Simulation summary

Crystal	Symmetry	System	Method	Remark	Result
monoclinic HgSiTe3	C2/m	-	r²SCAN+rVV10	-	distance to the convex hull 41 meV/atom; atomization energy per atom 2.70 eV atom⁻¹; mass per unit volume 6.13 g cm⁻³; formation enthalpy with spin-orbit coupling -0.086 eV atom⁻¹
monoclinic Fe2PuCl8	C2/m	Fe-57 Mossbauer data	r²SCAN+rVV10	-	δIS (Fe, rel. to α-Fe) 0.62 mm/s; quadrupole splitting (QS) at the Fe site 1.25 mm/s; electric field gradient (EFG) Vzz at iron nuclei 6.96 ×10²¹ V/m²; EFG asymmetry parameter η at the Fe site 0.70; Fe spin moment within the atomic sphere 3.52 Bohr magnetons
orthorhombic Y6Zn5Al	Cmmm	-	r2SCAN	-	bulk resistivity times mean free path along the axis where the product is largest 17.7 ×10⁻¹⁶ Ω m²
tetragonal Sr2Ag3ZnGa4	P-4m2	-	r2SCAN	metallic, and in good metals electrons carry most of the heat	Pugh's ratio B/G 2.53; longitudinal wave speed cL 3.80 km/s; transverse sound velocity 1.93 km/s; average elastic wave velocity vm 2.17 km/s; Debye temperature (ΘD) 232 K; minimum lattice thermal conductivity κ_min 0.55 W/m-K
PdSbTe4	P2/m	-	r²SCAN+rVV10	-	hyperbolic bandwidth 0.00 eV; absorptive part ε2 of the interband dielectric function averaged from 800 to 2500 nm 63
triclinic C6H8Ag2N4O6S	P-1	-	r²SCAN+rVV10 shifted to the HSE06 gap	-	refractive index at 589 nm for light polarized at 47° to a 1.66; principal refractive index at 589 nm (22° from b) 1.89; refractive index nc at 589 nm 2.11
monoclinic Ti4Nb2In3	C2/m	-	r2SCAN	-	Ti 3d partial density of states at the Fermi level per eV per Ti atom 0.83; Nb 4d partial density of states at the Fermi level per eV per Nb atom 0.90; In 5s partial density of states at the Fermi level per eV per In atom 0.015; In 5p partial density of states at the Fermi level per eV per In atom 0.16
triclinic C30H28N2NiS4	P-1	-	r²SCAN+rVV10	-	shear modulus G 3.5 GPa; modulus of elasticity in tension 9.5 GPa; Poisson's ratio σ 0.37; mass per unit volume 1.53 g cm⁻³; bulk modulus (K) 11.3 GPa; universal anisotropy index (5G_V/GR + KV/KR − 6) 3.7
Y6NiZn5	Cmmm	-	r2SCAN	-	imaginary dielectric function ε2 (interband only) at 3 eV 12; imaginary dielectric function ε2 (interband only) at 5 eV 5.0
monoclinic Ba2Zn2SnAs4	C2/m	-	r²SCAN+rVV10	-	elastic stiffness C44 37.3 GPa; elastic stiffness C55 38.3 GPa; elastic stiffness C66 32.7 GPa; elastic stiffness C15 5.7 GPa; elastic stiffness C25 -1.5 GPa; elastic stiffness C35 5.4 GPa
trigonal cesium arsenic bromide	P-3m1	-	r²SCAN + SOC	-	SOC-corrected r2SCAN band gap 2.07 eV
rhombohedral Zr2Fe3Co	R-3m	-	r2SCAN	-	shear modulus G 74.0 GPa; modulus of elasticity in tension 189 GPa; Poisson's ratio σ 0.28; mass per unit volume 7.66 g cm⁻³; bulk modulus (K) 139 GPa; universal anisotropy index (5G_V/GR + KV/KR − 6) 0.21
Sc2Co2Ge	Immm	-	r2SCAN	-	absorptive part ε2 of the interband dielectric function averaged from 800 to 2500 nm 29
C7H7IO2	P21	-	r²SCAN+rVV10	-	hole eff. mass (b direction) 2.0 m0; mh at 6° to the (100) plane normal 4.5 m0; hole effective mass mh* at 6° from [001] 16 m0
Pt3Si4	C2/m	-	r2SCAN	-	plasma energy 6.27 eV; Fermi-surface rms average of vF 9.05 ×10⁵ m/s; ρ0 × λ 11.7 ×10⁻¹⁶ Ω m²; minimum plasma frequency 4.91 eV; maximum plasma frequency 6.91 eV; product of resistivity and electron mean free path along the most favourable axis 9.83 ×10⁻¹⁶ Ω m²
triplite (manganese(II) phosphate fluoride)	-	-	r²SCAN+U	-	elastic stiffness C11 169 GPa; elastic stiffness C12 79.1 GPa; elastic stiffness C13 88.3 GPa; elastic stiffness C22 188 GPa; elastic stiffness C23 69.2 GPa; elastic stiffness C33 173 GPa